When Sr2Au4GaAl3 intermetallic (P-4m2) is calculated with r2SCAN, the d_NN(Au–Al) is 2.58 Å, the d_NN(Au–Ga) is 2.64 Å and the d_NN(Sr–Au) is 3.41 Å. We ran r2SCAN on BaPt2SnSb (P4/nmm) and found that its d_NN(Pt–Sb) is 2.71 Å, its d_NN(Pt–Sn) is 2.72 Å and its d_NN(Ba–Pt) is 3.55 Å. When Ga2GePo (I-42d) is calculated with r²SCAN+rVV10, the d_NN(Ga–Ge) is 2.44 Å and the d_NN(Ga–Po) is 2.82 Å. When the lanthanum gallium chloride La7GaCl12 (R-3) is calculated with r²SCAN+rVV10, the d_NN(La–Cl) is 2.88 Å and the d_NN(La–Ga) is 2.98 Å.